Calculated properties

Formula, Case, Theory, "d_min(H_ads···B_surf), nonbonded [Å]"
EtSH adsorbed on a free monolayer of h-BN, "not dissociated, surface concentration 0.74E14 cm-2", r2SCAN+rVV10, 2.86